the gas-phase abstraction Ta(CH3O)5 + Cl → Ta(CH3O)4(HCHO) + HCl by ωB97X-D3(BJ) => Hirshfeld charge on the Ta in the first product 0.88 e, Cl-H distance (new bond in the second product) 1.28 Å, Cl-H Mayer bond order (new bond in the second product) 0.99, Hirshfeld charge on the Cl in the second product -0.13 e